Simulation summary

Task: estimate the LAK ΔSCF on r2SCAN geometries result for an O atom (bonded to 2 W at 2.03 to 2.45 Å and 2 Hf at 2.12 to 2.35 Å; 2.4 Å from the defect's centre; 1.7 Å into the orthorhombic Hf0.5Zr0.5O2 from the electrode's outer plane that the polarization points away from) at interstitial H (0.9 Å outside the electrode's outer plane that the polarization points away from) in a stack of orthorhombic Hf0.5Zr0.5O2 MIM structure (W(001) electrodes, O excess of 6.0 atoms/nm²) (remark: atoms' shifts narrowly missed their lab check; one small model of the interface; the stack has a lower, rebuilt form).
Answer: core-level O 1s binding-energy shift (relative to the same atom without the defect) -0.11 eV

Task: estimate the transition-state theory with Eckart tunneling on r2SCAN-D4//ωB97X-D3(BJ) result for the gas-phase ligand exchange SiH2(OCH3)2 + SiH4 → SiH3OCH3 + SiH3OCH3 (remark: not checked against measurements; part of the path wasn't followed, so the barrier may be higher).
Answer: log10 of the rate constant in cm³ molecule⁻¹ s⁻¹ (100 °C, high-pressure limit) -27.6, log10 of the rate constant in cm³ molecule⁻¹ s⁻¹ (200 °C, high-pressure limit) -24.6, log10 of the rate constant in cm³ molecule⁻¹ s⁻¹ (300 °C, high-pressure limit) -22.7 and log10 of the rate constant in cm³ molecule⁻¹ s⁻¹ (400 °C, high-pressure limit) -21.2

Q: What does r2SCAN+rVV10 give for the band of the bend of SiH bonded to three C (mixed with the Si-C stretch of C bonded to four Si; the highest in wavenumber of 3 such; one mode per cell) at the reacting site after the step SiH4(g) → SiH3* + H* (at two bonded surface atoms (bare Si and bare C)) on otherwise H-covered 4H-SiC(11-20) (1.1 nm² cell) (remark: not checked against measurements; the product may have lower forms)?
A: The infrared intensity (per cell, field normal to the surface) is 70 km/mol.

Task: estimate the r2SCAN result for an In atom (bonded to 4 O at 2.04 to 2.10 Å) in non-crystalline In2O3 (defect-free quenched configuration #5) (remark: such values missed their lab check, which had only other elements; a learned potential made the glass).
Answer: quadrupole coupling C_Q of ¹¹⁵In 253 MHz and field-gradient asymmetry η 0.57

Task: estimate the r2SCAN+rVV10 result for an O atom (in a molecule with no bond to the surface; bonded to H and C; accepting 2 H bonds from O, donating an H bond to O) of intact adsorbed tBuOH on SiO2(101) (α-cristobalite, single SiOH: 4.9 nm⁻²) (adsorbed at a surface density of 0.61 × 10¹⁴ per cm²).
Answer: bond length O-H 0.98 Å, bond length O-C 1.46 Å, shortest hydrogen-bond length from H to its acceptor (accepted from O) 1.74 Å, hydrogen-bond length from H to its acceptor (donated to O) 1.85 Å and height above the adsorbate-free surface's top heavy atom 1.0 Å

Q: What does r2SCAN-D4//ωB97X-D3(BJ) give for the gas-phase ligand-transfer reaction leading from ScBr3 + Al(N(CH3)2)3 to Sc(N(CH3)2)Br2 + Al(N(CH3)2)2Br (remark: not checked against measurements)?
A: The reaction enthalpy at 298 K is -4.0 kJ/mol.

Q: What does r2SCAN with half a core hole give for an O atom (neighbours Ga at 1.93 Å (which has 4 O), In at 2.11 Å (5 O), In at 2.28 Å (6 O), In at 2.44 Å (6 O)) in a-In-Ga-O (cation ratio In:Ga = 2:1) (non-defective cell, melt-quench realization 6, spectrum broadened by 1 eV, photon energies calibrated using the experimental ZnO peak) (remark: not checked against measurements; a learned potential made the glass)?
A: The peak cross-section of the O K-edge absorption (1st of 2 peaks) is 1.40 Mb and the peak cross-section of the O K-edge absorption (2nd of 2 peaks) is 0.74 Mb.

Q: What does rev-vdW-DF2 give for the surface step Al(C2H5)3* + CuCl* → Al(C2H5)3Cl* + Cu* on the Al/Cu-terminated (101) surface of θ-CuAl2 (remark: this method missed its lab check; the path's real top is probably higher; only an estimate, as no saddle converged)?
A: The activation barrier from the separately adsorbed reactants is 0.97 eV.

Task: estimate the PBEsol ΔSCF on r2SCAN+rVV10 geometries result for an O atom (in ClMoO2; bonded to Mo, and to Ta of the surface; one of 2 alike) of the adsorbed product of the step MoO2Cl2 → MoO2Cl* + Cl* on clean, distorted cubic TaN(100) surface (adsorbed at a surface density of 0.65 × 10¹⁴ per cm²) (remark: not checked against measurements; the thin slab distorts; the surface is metastable, as it has a lower form; the program warned about the relaxation's electronic state; the slab is probably too thin, so it may be 0.4 eV off; the product may have lower forms).
Answer: core-level O 1s binding-energy shift (relative to O bonded to Mo in gaseous MoO2Cl2, after adding the adsorbate-free surface's work function) -4.75 eV

Task: estimate the r2SCAN+rVV10 result for perovskite CaTiO3 with 6 Ca replaced by Nd and 6 Ti by Al in a supercell of 8 formula units (one SQS, stress-free, space group Pm) (remark: not checked against measurements).
Answer: effective coordination number of Nd 9.5, largest displacement of Nd from its ideal site 0.15 Å, mean bond length of Al 1.899 Å, shortest bond of Al 1.872 Å, effective coordination number of Al 6 and largest displacement of Al from its ideal site 0.05 Å

Q: What does optB86b-vdW on r2SCAN geometries give for manganese impurity atoms dissolved in orthorhombic Ni2Si (dinickel silicide) (space group Pnma) (chemical potentials bounded by the elemental phases or spontaneous vacancy formation, competing compounds not considered) (remark: not checked against measurements)?
A: The equilibrium activation energy of diffusion as an interstitial, from its most stable site (Ni-rich) is 4.35 eV and the equilibrium activation energy of diffusion as an interstitial, from its most stable site (Si-rich) is 4.30 eV.

Task: estimate the r2SCAN result for an O atom (bonded to 3 In and 1 Ga; 3.33 Å from the defect) at an O vacancy with one H 3.3 Å away (charge -1; as H on metal; the missing O was bonded to 2 Ga and 1 Zn; the metals nearest to the vacant site are Ga at 1.6 Å, In at 2.0 Å, Ga at 2.2 Å, Zn at 3.3 Å and In at 3.7 Å) in a-In–Ga–Zn–O with cation ratio In:Ga:Zn = 10:1:1 (remark: such values missed their lab check; a learned potential made the glass; it may ionize in a larger cell; metals trap two of the electrons, and in HSE06 such forms are almost never as stable as charge +1; includes a lasting rearrangement of the glass).
Answer: quadrupole coupling C_Q of ¹⁷O -2.24 MHz and field-gradient asymmetry η 0.46

Task: estimate the LAK ΔSCF on r2SCAN geometries result for a Zn atom (neighbours O at 1.92, 2.09 and 2.11 Å; H at 1.71 Å; nearest metal Zn at 2.72 Å; 1.71 Å from the defect) at an O vacancy holding two H (charge 0; as two H on metals; the missing O was bonded to 1 Ga and 2 Zn; nearest metals Ga at 1.8 Å, Zn at 2.0 Å, Zn at 2.1 Å, Zn at 2.8 Å and Zn at 3.7 Å) in a-Ga-Zn-O (cation ratio Ga:Zn = 1:1) (remark: not checked against measurements; a learned potential made the glass).
Answer: core-level Zn 2p binding-energy shift (relative to its element's mean in the defect-free film) 0.04 eV

Task: estimate the r2SCAN+rVV10 result for the reaction HF(g) → F(surface) + 1/2 H2(g) on initially bare Rh(100), after adsorbing 20.9 F per nm² (1.15 nm² cell) (remark: this method missed its lab check; a rebuilt layer, which a real surface needn't reach; its electronic state is in doubt; r2SCAN+rVV10's magnetism here may be an artefact).
Answer: mean reaction energy (from zero up to this coverage) 0.26 eV

Task: estimate the r2SCAN result for Sc on Hf's site next to Y on Zr's site in HfZrO4 (space group Pc) (an ordered alloy, in its lowest form at each charge) (remark: the pair may not be bound; not checked against measurements).
Answer: transition level above valence band (0/-2) 0.19 eV, pressure coefficient of the transition level's height above the valence band (0/-2) -9 meV/GPa and pressure coefficient of the transition level's depth below the conduction band (0/-2) 22 meV/GPa

Task: estimate the r2SCAN ΔSCF result for a Ga atom (neighbours O at 1.82, 1.83, 1.87 and 1.88 Å; nearest metal Zn at 3.15 Å) in a-In–Ga–Zn–O with cation ratio In:Ga:Zn = 2:1:3 (defect-free quenched configuration #7) (remark: not checked against measurements; a learned potential made the glass).
Answer: core-level Ga 2p binding-energy shift (relative to its element's mean in the defect-free film) -0.06 eV

Task: estimate the LC-ωPBE-D3(BJ)/SMD//B3LYP-D4 result for the cleavage of the Ta–O bond by H3PO4 in water for the TaO(OH)2-OTaO(OH)2 cluster model of Ta2O5 (without additional explicit water molecules, etchant 1 mol L⁻¹, route in which the metal binds the incoming group first) (remark: this method missed its lab check; includes the metal's uptake of water; the metal may hold too few waters; forms with a further bridge, which can be much lower, were left out).
Answer: Gibbs energy of the product complex relative to the separated reactants (25 °C) -29.7 kJ/mol

Task: estimate the transition-state theory on r2SCAN+rVV10 result for the reaction AsHC(CH3)3* → AsH* + H* + CH2C(CH3)2(g) (β-hydride elimination; the group's β H atom goes to a surface Ga atom that is two bonds from its site) at a threefold atom at the trench's edge and the dimer atom that it bears (Ga-AsHC(CH3)3 and As-H) on otherwise adsorbate-free β2(2×4) GaAs(001) (2.55 nm² surface cell) (remark: not checked against measurements; a lower path may exist; the reference surface relaxed to a lower form).
Answer: log10 of the rate constant of crossing the barrier in s⁻¹ (400 °C) -5.6, log10 of the rate constant of crossing the barrier in s⁻¹ (550 °C) -2.1 and log10 of the rate constant of crossing the barrier in s⁻¹ (700 °C) 0.3

Task: estimate the r2SCAN on HSE06 geometries result for the B_N defect in zincblende boron nitride (q = 0, S = 1, approx. Cs point group) (remark: such values missed their lab check; the ground state is unsure; not corrected for spin contamination).
Answer: zero-field splitting D (spin-spin part only) 7843 MHz and size of the zero-field splitting E (spin-spin part only) 462 MHz

Task: estimate the vdW-DF2 result for OH over a complete fcc-hollow H adlayer on Co(0001) (1.19 intact molecules per nm²) (remark: at best metastable, as a reacted form is lower in r2SCAN+rVV10; a bond of the surface opens).
Answer: shortest bond from adsorbate O to surface Co 2.06 Å

Task: estimate the r2SCAN+rVV10 result for one H2O molecule in glassy GeSe2 (most stable site in a single supercell, center 3.13 Å from the nearest unperturbed host atom, shortest guest–host distance d(H–Se) = 2.61 Å, static) (remark: a learned potential made the glass).
Answer: harmonic wavenumber of the guest with the glass held still (highest mode) 3790 cm-1, harmonic wavenumber of the guest with the glass held still (2nd highest mode) 3660 cm-1, harmonic wavenumber of the guest with the glass held still (3rd highest mode) 1570 cm-1, harmonic wavenumber of the guest with the glass held still (4th highest mode) 360 cm-1, harmonic wavenumber of the guest with the glass held still (5th highest mode) 280 cm-1 and harmonic wavenumber of the guest with the glass held still (6th highest mode) 210 cm-1

Q: What does PBEsol ΔSCF on r2SCAN+rVV10 geometries give for a C atom (bonded to 3 H and C; 3.8 Å above the adsorbate-free surface's top heavy atom; one of 2 alike) of intact adsorbed SiH3(NiPr2) on clean m-HfO2(-111) (adsorbed at a surface density of 0.76 × 10¹⁴ per cm²) (remark: not checked against measurements; at best metastable, as a reacted form is lower)?
A: The core-level C 1s binding-energy shift (relative to C bonded to 3 H and C in gaseous SiH3(NiPr2)) is -0.62 eV.

Q: What does PBEsol on r2SCAN geometries give for Ti on Nb's site in NbN (space group P-6m2) (remark: not checked against measurements)?
A: The solution energy (against bulk Ti and bulk Nb) is -0.64 eV.

Task: estimate the r2SCAN result for an O atom (bonded to 3 Ga; 3.63 Å from the defect) at an O vacancy holding one H (charge -1; as H on metal; the missing O was bonded to 1 In and 2 Ga; nearest metals Ga at 1.8 Å, In at 2.1 Å, Ga at 2.1 Å, Ga at 3.4 Å and Ga at 3.6 Å) in a-In-Ga-O (cation ratio In:Ga = 1:5) (remark: such values missed their lab check; a learned potential made the glass; metals trap two of the electrons, and in HSE06 such forms are almost never as stable as charge +1).
Answer: quadrupole coupling C_Q of ¹⁷O 5.41 MHz and field-gradient asymmetry η 0.44